Within PBE0-D3(BJ)/SMD//B3LYP-D4, the aqueous cleavage of the B-O bond of B(OH)2-OSi(OH)3 (a cluster model of borosilicate glass) by water (helped by H2PO4⁻) (with 3 extra explicit water molecules and 1 M etchant, via an associative route) (remark: this method missed its lab check) is found to have an activation free energy at 25 °C (largest rise from the reactants or any earlier minimum) of 24.1 kJ/mol and a log10 of the Eyring rate constant per bond (s⁻¹) at 25 °C and 1 M etchant of 8.6.